1. Y8C3N (R-3m, rhombohedral): HSE06 heat of formation -0.6 eV atom⁻¹
2. Sr2AlBiO6 (I4/m): PBEsol heat of formation -2.3 eV atom⁻¹
3. Y3RuNi2 (P4/mmm, tetragonal): SOGGA (remark: doubtful: it includes the strain energy of another functional's geometry) heat of formation -0.3 eV atom⁻¹
4. BeAg2SnSe4 (I-42m, tetragonal): PET-OMAD-S (machine-learned potential) heat of formation -0.3 eV atom⁻¹
5. SrPd2Al (P6_3/mmc, hexagonal): r2SCAN heat of formation -0.8 eV atom⁻¹
6. Cu3Ga3S4O2 (P-1): PBEsol heat of formation -0.7 eV atom⁻¹
7. CsLiHgF6 (P312, trigonal): MS-PBEl (remark: doubtful: it includes the strain energy of another functional's geometry) heat of formation -1.7 eV atom⁻¹
8. Fr8HfZrTe8 (Amm2, orthorhombic): PBEsol heat of formation -1.0 eV atom⁻¹
9. RuSbS (P2_1, monoclinic): r2SCAN heat of formation -0.5 eV atom⁻¹
10. CdHgAsBr (Pmma): PET-MAD-S 1.6+D3(BJ) (machine-learned potential) heat of formation -0.5 eV atom⁻¹
11. ScTaRuFe (F-43m, cubic): PBEsol heat of formation -0.4 eV atom⁻¹
12. Y5Zn (P4/mmm, tetragonal): PET-OMAD-S (machine-learned potential) heat of formation -0.1 eV atom⁻¹
13. Hf2AsP (P6_3/mmc, hexagonal): PBEsol heat of formation -1.3 eV atom⁻¹
14. SbS2 (C2/m, monoclinic): r2SCAN+D4 (remark: doubtful: it includes the strain energy of another functional's geometry) heat of formation -0.3 eV atom⁻¹
15. LiCuAlGaSe4 (I-4): PET-MAD-S 1.6 (machine-learned potential) heat of formation -0.9 eV atom⁻¹
16. LiZnPO4 (I-4): MACE-MPA-0 (machine-learned potential) heat of formation -2.3 eV atom⁻¹
17. Cu6Ru6Nb3Ir (P3m1, trigonal): PBEsol heat of formation 0.0 eV atom⁻¹
18. Zr4Fe2As3 (Amm2, orthorhombic): r2SCAN heat of formation -0.8 eV atom⁻¹
19. W2Rh9Zn (P4/mmm, tetragonal): PET-OMAD-S (machine-learned potential) heat of formation -0.3 eV atom⁻¹
20. Ca2Rh6B (Fm-3m, cubic): r2SCAN heat of formation -0.4 eV atom⁻¹
21. CaCu3O4 (Cmmm, orthorhombic): r2SCAN heat of formation -1.3 eV atom⁻¹
22. Co3Cu2 (R-3m, rhombohedral): r2SCAN heat of formation 0.1 eV atom⁻¹
23. Ni3Sn2Sb (Cmcm, orthorhombic): MACE-MPA-0 (machine-learned potential) heat of formation -0.3 eV atom⁻¹
24. Ag2Hg4InGaSe8 (Pm, monoclinic): MS0 (remark: doubtful: it includes the strain energy of another functional's geometry) heat of formation -0.3 eV atom⁻¹
25. CsTl2NbTe3Se (Cm): PET-OMat-S (machine-learned potential) heat of formation -0.6 eV atom⁻¹
26. TiTa5NiPt (Pmm2): PET-OMat-S (machine-learned potential) heat of formation -0.3 eV atom⁻¹
27. NbIrCuAl (F-43m, cubic): LDA (remark: doubtful: it includes the strain energy of another functional's geometry) heat of formation -0.5 eV atom⁻¹
28. Na2Li3SbO5 (Cm): SCAN (remark: doubtful: it includes the strain energy of another functional's geometry) heat of formation -1.9 eV atom⁻¹
29. Mg5AgZn2 (I4/mcm, tetragonal): r2SCAN heat of formation -0.1 eV atom⁻¹
30. TiCr3Te8 (R-3m), sheet, 1 layer: PET-OMat-S (machine-learned potential) (remark: doubtful: it includes the strain energy of another functional's geometry) heat of formation -0.3 eV atom⁻¹
31. Mn5BeTe6 (Cm, monoclinic): r2SCAN (remark: not the ground state) heat of formation -0.5 eV atom⁻¹
32. Nb2W2CN3 (P3m1, trigonal): r2SCAN+SOC heat of formation -0.7 eV atom⁻¹